r2SCAN+rVV10 predicts that Sc6Se2Te7 (C2/m) (remark: doubtful: it includes the strain energy of another functional's geometry) has a ΔEf of -1.50 eV per atom.